First-principles data

1. PbTe (space group Cmcm): vdW-DF-C09 direction-averaged hole mass m$_{h}$ (harmonic mean) 0.169 mₑ [experiment: PbTe (halite, Fm-3m): hole mass 0.14 m_e (density-of-states)]